Simulation summary

According to r²SCAN on r²SCAN+rVV10 geometries, an F atom (bonded to C; one of 2 alike) of intact adsorbed CHF3 on bare β-Si3N4(0001) (coverage 0.67 per nm²) (remark: the surface is metastable, as it has a lower form; at best metastable, as a reacted form is lower) has a F Bader charge (ground state) of -0.66 e.
At the r²SCAN on r²SCAN+rVV10 geometries level, an F atom (in F5W; bonded to W; one of 3 alike) of reacted WF6 (split into F5W (on Al and O) and F (on Al)) on bare a-Al2O3 (adsorbate coverage of 0.90 per nm²) (remark: one small patch, and a learned potential made the glass; other products may be lower) shows a F Bader charge (ground state) of -0.56 e and a spread of initial-state F 1s binding-energy shifts over like sites (maximum minus minimum) of 0.28 eV.
At the DFT-r2SCAN level, an extra F atom in amorphous WN (in one cell, at the most stable site, with nearby atoms W 2.22, W 2.25, W 2.26, N 2.48 Å away) (remark: a most stable site has a host atom moved to another place, and a lower one may have been missed; a learned potential made the glass) shows a F net atomic charge (Bader partitioning) of -0.77 e, an approximate V̄_F per atom of 1.5 Å^3 and a max. host atom displacement (N moves most) of 2.03 Å.
According to r²SCAN on r²SCAN+rVV10 geometries, an F atom (bonded to C; F-C 1.31 Å; one of 2 alike) of intact adsorbed hexafluoroacetylacetone (enol) on (001) facet of monoclinic-phase HfO2, fluorinated to 7.6 bridging F per nm² (adsorbate coverage of 0.95 per nm²) (remark: one of several forms of this termination; the surface is metastable, as it has a lower form; at best metastable, as a reacted form is lower) has a F Bader charge (ground state) of -0.65 e, a Q_Bader of F (final state, incl. core-hole charge) of 0.07 e and an increase in the adsorbate's Bader electron population with the core hole (an overestimate of the charge transfer) of 0.12.
At the DFT-r2SCAN level, interstitial fluorine (F_i) in TiC (No. 225) (minimum-energy configuration, F_C plus kicked-out C, F coordination 6 Ti + 1 C, off-lattice host C) shows a partial charge on fluorine from Bader analysis of -0.86 e and a fluorine atomic volume V from Bader partitioning of 9.7 Å^3.
At the DFT-r2SCAN level, an additional F atom in a-Ru70Ta30 (in one cell, at the highest saddle of the easiest endless path, with nearby atoms Ru 2.06, Ta 2.07, Ru 2.17, Ta 2.61 Å away) (remark: a learned potential made the glass) shows a F net atomic charge (Bader partitioning) of -0.78 e, an approximate V̄_F per atom of 9.8 Å^3 and a max. host atom displacement (Ta moves most) of 0.49 Å.
According to r²SCAN on r²SCAN+rVV10 geometries, an F atom (in F5W; bonded to W; F-W 1.89 Å) of the adsorbed product of the step O-H* + WF6 → O-WF5* + HF on bixbyite-phase In2O3(111) after hydroxylation, with 3.4 OH/nm² in bridging positions (adsorbate coverage of 0.56 per nm²) (remark: the product may have lower forms) has a F Bader charge (ground state) of -0.63 e.
According to r²SCAN on r²SCAN+rVV10 geometries, an F atom (bonded to C, and to Ru of the surface) of intact adsorbed CH2F2 on Ru(0001), with a quarter layer of O in hcp hollows (2×2) (coverage 0.99 per nm²) has a F Bader charge (ground state) of -0.68 e, a Q_Bader of F (final state, incl. core-hole charge) of 0.00 e and an increase in the adsorbate's Bader electron population with the core hole (an overestimate of the charge transfer) of 0.25.
According to r²SCAN on r²SCAN+rVV10 geometries, an F atom (bonded to Mo; accepting an H bond from O; one of 4 alike) of intact adsorbed MoF6 on (0001)-oriented hexagonal La2O3 with a hydroxylated surface carrying 10.0 OH sites per nm² (adsorbate coverage of 0.83 per nm²) (remark: one of several forms of this termination; the surface is metastable, as it has a lower form; a bond of the surface opens; a little less sure, as it converged slowly) has a Q_Bader of F (final state, incl. core-hole charge) of 0.03 e and an increase in the adsorbate's Bader electron population with the core hole (an overestimate of the charge transfer) of 0.28.